DFT results

According to DFT (PBEsol), the neutral Srᵢ defect in orthorhombic Ba₃Sr₂Ca [No. 65] (vs. pure elements, 24 atoms/cell) has an E_form of 1.20 eV.
At the rev-vdW-DF2 level, WC-type ZrTe shows a density of electronic states g(E) within roughly 0.4 eV on either side of the Fermi level of 0.288 states/eV per atom.
According to WC, tetragonal LaCuIn₃(100) surface [No. 107] (t_film = 9.0 Å) (remark: doubtful) has a density of electronic states g(E) within roughly 0.2 eV on either side of the Fermi level of 0.647 states/eV per atom.
At the DFT-LDA level, the S_I defect in a sheet of CaTlTeI (1 out of 9) shows a net spin magnetic moment per cell of 1 Bohr magnetons and a largest local magnetic moment (spin contribution) of 0.463 Bohr magnetons.
At the PET-OMAD-S (machine-learned potential) level, the Ge_In defect (site 2 of 3) in monoclinic In₃GaAl₂As₆ [No. 8] (1 out of 9) shows a substitutional energy of 0.56 eV.
At the vdW-DF level, the (10-10) surface of ScCuGe [P-62m] (22.3 Å film) shows a workfunction of 2.83 eV.
According to DFT (PBEsol), a neutral Co-on-Mn antisite in V2MnCo9 [P4/mmm] (48-atom cell, from the pure elements) has an E_form of 0.63 eV.
At the r2SCAN meta-GGA level, orthorhombic Ta₃W₂Mo₃(100) surface [No. 71] (t_film = 6.4 Å) (remark: doubtful: the cells may differ in a second way, such as a distortion that only some of them made, so their differences needn't come from the stated change) shows an average nearest-neighbor distance ⟨dNN⟩ of 2.547 Å, a separation of the film's two opposite outermost atomic planes of 4.688 Å and a shortest nearest-neighbor distance of 2.456 Å.
According to HSE06 hybrid DFT, the neutral v_S defect (site 2 of 3) in a sheet of ZnPS₃ (30-site supercell) (remark: doubtful) has an ionization potential of 7.05 eV.
According to DFT (PBEsol), monoclinic Ba₂Pd₅B₄ [No. 12] has a density of electronic states g(E) within roughly 0.4 eV on either side of the Fermi level of 0.287 states/eV per atom.
At the r2SCAN meta-GGA level, the Li_Zn defect in orthorhombic CaZnHf₂N₄ [No. 63] (1 out of 4) shows a substitutional energy of -0.18 eV.
At the HSE06 hybrid DFT level, trigonal ordered Mg₀.₂₅Hg₀.₂₅Zn₀.₅Te(112̄0) surface [No. 156] (t_film = 8.8 Å) shows a computed Eg (direct) of 2.386 eV.
At the r2SCAN+rVV10 level, the Ir_Co defect in monoclinic CoSi [No. 14] (1 out of 16) shows a density of electronic states g(E) within roughly 0.4 eV on either side of the Fermi level of 0.207 states/eV per atom.
At the r2SCAN meta-GGA level, tetragonal Ti₃TaCoAl₅ [No. 99] shows an a-axis length of 2.810 Å, a c-axis lattice parameter of 19.21 Å, a density ρ of 5.674 g/cm^3, an average nearest-neighbor distance ⟨dNN⟩ of 2.700 Å and a shortest nearest-neighbor distance of 2.442 Å.
At the SevenNet-l3i5 (machine-learned potential) level, tetragonal Ba₂TmCu₃O₆ [No. 123] shows a ΔHf of -1.91 eV/atom.
At the DFT (PBEsol) level, the Ni_Cu defect in 2H-YCuO₂ [No. 194] (1 out of 8) shows a substitutional energy of 0.84 eV.
According to r2SCAN+D3(BJ)-ATM, trigonal Y₃Sb₂Se(112̄0) surface [No. 164] (t_film = 8.5 Å) has a workfunction of 3.50 eV.
According to DFT (PBEsol), monoclinic YScMn₂CSi₂(010) surface [No. 8] (t_film = 3.7 Å) (remark: doubtful: this method may have relaxed the cell to another structure than the given one) has a largest local magnetic moment (spin contribution) of 1.617 Bohr magnetons.
According to SCAN, trigonal Ti₈TaW₂₇ [No. 156] has a density of electronic states g(E) within roughly 0.4 eV on either side of the Fermi level of 0.714 states/eV per atom.
According to r2SCAN meta-GGA, the (11-20) surface of Mo3MnAl2C2 [P3m1] (7.4 Å film) (remark: doubtful) has a workfunction of 3.99 eV.
According to HSE06 hybrid DFT, rhombohedral Cu₄GaTe₅(112̄0) surface [No. 160] (t_film = 8.3 Å) has a density of electronic states g(E) within roughly 0.2 eV on either side of the Fermi level of 0.343 states/eV per atom.
At the r2SCAN meta-GGA level, Mn substituting for Co in Ti2MoCo [P4/mmm] (1 in 8) shows an a-axis length of 4.344 Å, a c-axis lattice parameter of 3.081 Å, a mean dopant-site bond length (CN = 8) of 2.721 Å and a relative variation of the volume per atom of 0.905 %.
According to DFT (PBEsol), the neutral v_O defect (site 2 of 7) in monoclinic Na₂Ti₆O₁₃ [No. 12] (42-site supercell) (remark: doubtful: the moment doesn't fit the electron count, so bands are partly filled on this k-mesh) has a net spin magnetic moment per cell of 1.333 Bohr magnetons and a largest local magnetic moment (spin contribution) of 0.278 Bohr magnetons.
At the r2SCAN meta-GGA level, monoclinic SrAg₂Te₂(001) surface [No. 15] (t_film = 10.1 Å) shows an ionization potential of 4.95 eV.
According to r2SCAN+SOC, monoclinic IrTe₅(010) surface [No. 12] (t_film = 10.2 Å) has a workfunction of 4.83 eV.
At the r2SCAN meta-GGA level, the Cd_Fe defect in rhombohedral Bi₂FeAlO₆ [No. 148] (1 out of 4) (remark: not the ground state) shows a net spin magnetic moment per cell of 14 Bohr magnetons and a largest local magnetic moment (spin contribution) of 3.834 Bohr magnetons.
At the r2SCAN meta-GGA level, hexagonal Au₃Zn(112̄0) surface [No. 187] (t_film = 7.3 Å) shows an average nearest-neighbor distance ⟨dNN⟩ of 2.643 Å, a separation of the film's two opposite outermost atomic planes of 5.587 Å and a shortest nearest-neighbor distance of 2.558 Å.
According to DFT-LDA, the (110) surface of MnFe2Ge [F-43m] (7.9 Å film) (remark: doubtful: it includes the strain energy of another functional's geometry) has a specific surface energy of 2.55 J/m2.
At the vdW-DF2 level, orthorhombic SrSbO₂Cl(100) surface [No. 63] (t_film = 11.3 Å) shows an electron affinity (EA) of 4.49 eV.
At the r2SCAN meta-GGA level, the (010) surface of Pd3Cu2In [Cmmm] (12.3 Å film) shows a workfunction of 4.54 eV.
According to PET-OMat-S (machine-learned potential), orthorhombic TiV₄Mo [No. 65] has a GH of 28.09 GPa, a Hill-averaged Young's modulus of 79.68 GPa, a frequency of the highest optical mode at Γ in the computed cell of 268.0 cm-1, an energy relative to the composition-weighted average of V₅Mo and Ti₅Mo in their Cmmm forms of 21.30 meV atom⁻¹, a Voigt-Reuss-Hill Poisson ratio ν_VRH of 0.418 and a longitudinal acoustic velocity (polycrystalline average) of 5.460 km s⁻¹.
According to HSE06 hybrid DFT, rhombohedral CsO₃Br(112̄0) surface [No. 160] (t_film = 9.7 Å) has an ionization potential of 7.41 eV.